{"compound": "Zn-alloyed CaTiO3 perovskite with 1 Zn on the Ca sublattice per 8 formula units", "system": "relaxed to zero stress, space group Pm, pseudocubic lattice a ≤ b ≤ c", "method": "r²SCAN+rVV10", "remark": "this method missed its lab check; the perovskite cell's tilts and polarity may come from its cation order; the cell is polar, so this may be a frozen ferroelectric's response", "soft-mode frequency along the a axis [cm⁻¹]": 121, "frequency of the soft mode polarized along b [cm⁻¹]": 111, "soft-mode frequency ω_s in the c direction [cm⁻¹]": 150, "relative contribution of the soft mode to the lattice dielectric constant along a": 0.40, "soft-mode fraction of the ionic dielectric constant along b": 0.12, "relative weight of the soft mode in the phonon part of the permittivity (E ∥ c)": 0.13}
{"compound": "a (111) superlattice of perovskite CaTiO3 and CaHfO3", "system": "2 and 2 cation planes in turn, stress-free, space group Pc, pseudocubic axes a ≤ b ≤ c", "method": "r²SCAN+rVV10", "remark": "this method missed its lab check", "soft-mode frequency along the a axis [cm⁻¹]": 96, "frequency of the soft mode polarized along b [cm⁻¹]": 121, "soft-mode frequency ω_s in the c direction [cm⁻¹]": 121, "relative contribution of the soft mode to the lattice dielectric constant along a": 0.13, "soft-mode fraction of the ionic dielectric constant along b": 0.21, "relative weight of the soft mode in the phonon part of the permittivity (E ∥ c)": 0.21}